B3LYP-D4/C-PCM with no outer waters predicts that aqueous [Cu(CO3)(H2O)4] (distorted octahedral, doublet, ligand bound by 2 O; ligand, in any protonation state: carbonate) has a shortest copper–ligand oxygen bond distance of 1.994 Å, a longest bond length from Cu to the ligand's O of 2.003 Å, a shortest Cu–OH2 bond length of 2.055 Å and a greatest copper–oxygen bond length to an aqua ligand of 2.418 Å.